First-principles data

| Compound | Symmetry | Method | Density of states at the Fermi level with spin-orbit coupling [per eV per atom] |
|---|---|---|---|
| Zr₂Rh₂Au | P4/mbm | DFT-r2SCAN | 0.62 |
| Ba₃Rh₂Sn₃ | Cmcm | DFT-r2SCAN | 0.68 |
| LaRh₃Bi₂ | P2₁/m | DFT-r2SCAN | 0.59 |
| Mn₄Sb₃Te | P6̄m2 | DFT-r2SCAN | 0.36 |
| AuH₃SI₃ | Pc | r²SCAN+rVV10 | 0.07 |
| Ba₂PdSn₃ | Fmmm | DFT-r2SCAN | 0.55 |
| Au₇ZnIn₂Sb₂ | I4/mmm | DFT-r2SCAN | 0.37 |
| Ca₂Pt₃ZnGe₄ | P4̄m2 | DFT-r2SCAN | 0.39 |
| Cs₂HgBr | Cmcm | r²SCAN+rVV10 | 0.43 |
| Ba₆NiAu₃ | P2₁/c | DFT-r2SCAN | 0.63 |
| IrPt₂Ag | R3̄m | DFT-r2SCAN | 0.82 |
| CePaTe₄ | Imm2 | r²SCAN+rVV10 | 0.26 |
| Pt₅GeSb | P4/mmm | DFT-r2SCAN | 0.51 |
| Sr2Cu2SbP | P-6m2 | DFT-r2SCAN | 0.12 |
| Ca3Pt8Au | R3m | DFT-r2SCAN | 0.64 |
| CaScSn | P4/nmm | DFT-r2SCAN | 0.16 |